the gas-phase reaction PH3 → PH2 + H by rev-vdW-DF2//PBE0-D3(BJ) → reaction enthalpy at 298 K 344.7 kJ/mol
gas-phase protolysis Ta((CH3)3CN)(N(CH3)2)3 + HCl → Ta((CH3)3CN)(N(CH3)2)2Cl + HN(CH3)2 by PW6B95-D3(BJ)//ωB97X-D3(BJ) (remark: the same calculation in ωB97M-V missed its lab check on transition metals' reaction enthalpies) → reaction enthalpy at 298 K -93.9 kJ/mol
gas-phase reaction AlEt2Cl + NH3 → AlEt2(NH2) + HCl by ωB97M-V//PBE0-D3(BJ) (remark: not checked against measurements) → reaction enthalpy at 298 K 73.4 kJ/mol, Gibbs energy of reaction at 298 K and 1 bar 77 kJ/mol, Gibbs energy of reaction at 500 K and 1 bar 78 kJ/mol, Gibbs energy of reaction at 700 K and 1 bar 79 kJ/mol
the gas-phase reaction Al(Me-amd)I2 → AlI2 + Me-amd, Me-amd: N,N'-dimethylacetamidinate by r2SCAN-D4//PBE0-D3(BJ) (remark: not checked against measurements) → reaction enthalpy at 298 K 468.9 kJ/mol
gas-phase reaction OsCp2 + NH3 → OsCp(NH2) + CpH by PBE0-D3(BJ) (remark: not checked against measurements) → reaction enthalpy at 298 K 297.4 kJ/mol, reaction entropy at 298 K and 1 bar 75 J/(mol K)
the gas-phase reaction BCl2(NHEt) → BHCl2 + HN=CHMe by ωB97M(2)//PBE0-D3(BJ) (remark: not checked against measurements) → reaction enthalpy at 298 K 224.3 kJ/mol
gas-phase reaction Zn(C2H5)(acac) → Zn(C2H5) + acac, acac: acetylacetonate by rev-vdW-DF2//PBE0-D3(BJ) (remark: not checked against measurements) → reaction enthalpy at 298 K 375.8 kJ/mol
the gas-phase reaction MoO2Br2 + SiH3OH → MoO(OSiH3)(OH)Br2, second reactant: a molecular model of a lone silanol, in its smallest model; surface modeled: silica by CCSD(T)//ωB97X-D3(BJ) (remark: not checked against measurements) → reaction enthalpy at 298 K -3.4 kJ/mol
gas-phase ligand exchange between CuI and BH<sub>3</sub> to form CuH and BH<sub>2</sub>I by PBE0-D3(BJ)//ωB97X-D3(BJ) (remark: not checked against measurements) → reaction enthalpy at 298 K 84.7 kJ/mol
gas-phase reaction Cu(iPr-amd) + H2O → Cu(OH) + HiPr-amd, iPr-amd: N,N'-diisopropylacetamidinato by ωB97M(2)//PBE0-D3(BJ) (remark: not checked against measurements) → reaction enthalpy at 298 K 54.6 kJ/mol
the gas-phase reaction TeHCl → Te + HCl by ωB97M(2)//PBE0-D3(BJ) (remark: not checked against measurements; spin-orbit coupling is treated only roughly) → reaction enthalpy at 298 K 90.0 kJ/mol
the gas-phase reaction Al(CH3CH(CH3)O)(CH3)2 + SiCl(OSiH3)3 → Al(CH3)2Cl + Si(OSiH3)3(OCH(CH3)2), second reactant: a molecular model of a chloride; surface modeled: silica by ωB97M-V//ωB97X-D3(BJ) (remark: not checked against measurements) → reaction enthalpy at 298 K -50.4 kJ/mol, Gibbs energy of reaction at 100 °C and 1 bar -39.6 kJ/mol, Gibbs energy of reaction at 200 °C and 1 bar -37.0 kJ/mol, Gibbs energy of reaction at 300 °C and 1 bar -34.6 kJ/mol, Gibbs energy of reaction at 400 °C and 1 bar -32.1 kJ/mol
gas-phase ligand exchange WH2Cp2 + AlCl3 → WH2CpCl + AlCpCl2 by r2SCAN-D4//ωB97X-D3(BJ) (remark: not checked against measurements) → reaction enthalpy at 298 K 159.1 kJ/mol
gas-phase formation of Mo(SiH<sub>3</sub>)Cl<sub>4</sub> and HCl from MoCl<sub>5</sub> and SiH<sub>4</sub> by silylation by PBE0-D3(BJ)//ωB97X-D3(BJ) (remark: not checked against measurements) → reaction enthalpy at 298 K 27.7 kJ/mol
the gas-phase reaction AsH2Ph → AsH + C6H6 by ωB97M(2)//PBE0-D3(BJ) (remark: not checked against measurements) → reaction enthalpy at 298 K 130.6 kJ/mol
the gas-phase reaction VEt4 + NH3 → VEt3(NH2) + C2H6 by ωB97M-V//PBE0-D3(BJ) (remark: not checked against measurements) → reaction enthalpy at 298 K -109.7 kJ/mol, Gibbs energy of reaction at 298 K and 1 bar -113 kJ/mol, Gibbs energy of reaction at 500 K and 1 bar -116 kJ/mol, Gibbs energy of reaction at 700 K and 1 bar -119 kJ/mol
homogeneous gas reaction GaF<sub>3</sub> + SiH<sub>2</sub> → Ga(SiH<sub>2</sub>F)F<sub>2</sub> (bond insertion) by ωB97M-V//ωB97X-D3(BJ) → reaction enthalpy at 298 K -304.3 kJ/mol, Gibbs energy of reaction at 100 °C and 1 bar -254.5 kJ/mol, Gibbs energy of reaction at 200 °C and 1 bar -240.5 kJ/mol, Gibbs energy of reaction at 300 °C and 1 bar -226.4 kJ/mol, Gibbs energy of reaction at 400 °C and 1 bar -212.4 kJ/mol
homogeneous gas reaction NbCl<sub>5</sub> + SiH<sub>2</sub> → Nb(SiH<sub>2</sub>Cl)Cl<sub>4</sub> (bond insertion) by r2SCAN-D4//ωB97X-D3(BJ) (remark: the same calculation in ωB97M-V missed its lab check on transition metals' reaction enthalpies) → reaction enthalpy at 298 K -230.7 kJ/mol
gas-phase ligand exchange between MoO<sub>2</sub>F<sub>2</sub> and Si<sub>2</sub>H<sub>6</sub> to form MoH(O)<sub>2</sub>F and SiH<sub>3</sub>SiH<sub>2</sub>F by CCSD(T)//ωB97X-D3(BJ) (remark: not checked against measurements) → reaction enthalpy at 298 K 2.5 kJ/mol
gas-phase protolysis Ir(MeCp)(cod) + HI → Ir(cod)I + MeCpH, MeCpH: 1-methylcyclopentadiene, cod: 1,5-cyclooctadiene by PW6B95-D3(BJ)//ωB97X-D3(BJ) (remark: the same calculation in ωB97M-V missed its lab check on transition metals' reaction enthalpies) → reaction enthalpy at 298 K 75.6 kJ/mol
gas-phase reaction Ru(acac)2(CO)2 + H2 → RuH(acac)(CO)2 + Hacac, acac: acetylacetonato by ωB97M-V//PBE0-D3(BJ) (remark: not checked against measurements) → reaction enthalpy at 298 K 61.2 kJ/mol, Gibbs energy of reaction at 298 K and 1 bar 34 kJ/mol, Gibbs energy of reaction at 500 K and 1 bar 13 kJ/mol, Gibbs energy of reaction at 700 K and 1 bar -6 kJ/mol
gas-phase reaction W(NtBu)2(NMe2)2 + H2 → W(NtBu)2H(NMe2) + HNMe2 by r2SCAN-D4//PBE0-D3(BJ) (remark: not checked against measurements) → reaction enthalpy at 298 K 62.0 kJ/mol
gas-phase reaction SiMe2(OMe)2 + HF → SiMe2F(OMe) + MeOH by ωB97M(2)//PBE0-D3(BJ) (remark: not checked against measurements) → reaction enthalpy at 298 K -41.2 kJ/mol
gas-phase reaction Al(Me-amd)(CH3)2 → AlH(CH3)2 + CH3NC(CH3)NCH2, Me-amd: N,N'-dimethylacetamidinate by CCSD(T)//PBE0-D3(BJ) (remark: the same calculation in ωB97M-V missed its lab check) → reaction enthalpy at 298 K 310.8 kJ/mol